Simulation summary

When SiH3(NiPr2) adsorbed on α-cristobalite SiO2(101) with 4.9 Si-CH3 per nm² (coverage 0.61 per nm², intact) is calculated with RPBE-D3//r2SCAN+rVV10 (remark: not checked against measurements), the adsorption energy (negative if bound) is -0.45 eV. We ran RPBE-D3//r2SCAN+rVV10 on AlMeCl2 adsorbed on amorphous HfO2 with 6.7 OH per nm² (coverage 0.84 × 10¹⁴ cm⁻², molecular state) (remark: not checked against measurements; partly dissociated, with a bond stretched by over 18%; one small patch, and a learned potential made the glass; counts from the monomer, though the vapour can be largely dimers) and found that its adsorption energy (negative if bound) is -2.12 eV. We ran RPBE-D3//r2SCAN+rVV10 on Cr(CO)6 adsorbed on amorphous Al2O3 with 7.2 OH per nm² (coverage 0.90 per nm², intact) (remark: not checked against measurements; one small patch, and a learned potential made the glass; the surface is metastable, as it has a lower form; a bond of the surface opens) and found that its adsorption energy (negative if bound) is -0.68 eV. When MeOH adsorbed on hydroxylated hexagonal La2O3(0001), with 10.0 OH per nm² (coverage 0.83 per nm², intact) is calculated with HSE06-D3//r2SCAN+rVV10 (remark: not checked against measurements; one of several forms of this termination; the surface is metastable, as it has a lower form; a bond of the surface opens), the adsorption energy (negative if bound) is -1.08 eV. When pyridine adsorbed on Si(100)-(2×1), with one Cl on each dimer atom (coverage 0.85 × 10¹⁴ cm⁻², molecular state) is calculated with HSE06-D3//r2SCAN+rVV10 (remark: not checked against measurements), the adsorption energy (negative if bound) is -0.33 eV. We ran RPBE//rev-vdW-DF2 on Ti(CH3)2Cp2 adsorbed on Si-terminated TiSi(210) (axes b < c < a) (remark: the same calculation in rev-vdW-DF2 missed its lab check) and found that its adsorption energy (negative if bound) is 0.20 eV and its formation energy (against Ti(s), CH4(g) and H2(g)) is 13.53 eV. We ran RPBE-D3//r2SCAN+rVV10 on RuCp2 adsorbed on diamond(100)-(2×1), with one H on each dimer atom (coverage 0.99 per nm², intact) (remark: not checked against measurements) and found that its adsorption energy (negative if bound) is -0.46 eV. We ran r2SCAN+rVV10 on SiH3(NiPr2)/TiN(100), clean surface (coverage 0.86 × 10¹⁴ cm⁻², molecular state) (remark: this method missed its lab check) and found that its adsorption energy (negative if bound) is -1.69 eV. When IrF4 adsorbed on Ir(211) is calculated with optB88-vdW//rev-vdW-DF2 (remark: the same calculation in rev-vdW-DF2 missed its lab check; some starts fell apart, so it may be short-lived), the adsorption energy (negative if bound) is -3.38 eV and the formation energy (against Ir(s), HF(g) and H2(g)) is 1.06 eV. We ran rev-vdW-DF2 on 1,3-dimethylimidazol-2-ylidene adsorbed on bare Mo(110) (coverage 0.89 × 10¹⁴ cm⁻², molecular state) (remark: the same calculation in r2SCAN+rVV10 missed its lab check) and found that its adsorption energy (negative if bound) is -3.40 eV. We ran r2SCAN+rVV10 on propene adsorbed on bare Cu(111) (coverage 1.14 × 10¹⁴ cm⁻², molecular state) (remark: this method missed its lab check) and found that its adsorption energy (negative if bound) is -0.64 eV. We ran ωB97M-V//r2SCAN+rVV10 on adsorption structure of HCOOH on bare, non-hydroxylated m-WO3(001) (coverage 0.92 × 10¹⁴ cm⁻², molecular state) and found that its adsorption energy (negative if bound) is -1.19 eV.